Simulation summary

formula & symmetry & functional & effective density of states in the valence band at 300 K [cm^-3] & spacing between the uppermost valence band and the next one of like spin [eV] & depth of the opposite-spin valence-band top below the VBM [eV] \\
\hline
AmMnTeO$_{6}$ & C2/c & r2SCAN+U & 3.1e+20 & 0.00 & 2.34 \\